Hf2NbSSe2Te3 (Cm) by optB86b-vdW (remark: doubtful: it includes the strain energy of another functional's geometry) -> energy of formation -0.95 eV/atom
NbV2Ge (Ama2), on the lattice of NbV2Si by r2SCAN+D3(BJ) -> theoretical band gap 0.00 eV
In2B3N5 (I-4m2), at 4 GPa by LAK -> theoretical band gap 1.10 eV
Ag2Te3 (R-3m) by HSE06+D3(BJ) -> theoretical band gap 0.00 eV